Computed values

Ga8InMg3 in P3m1 by r2SCAN -> volume 19 Å³/atom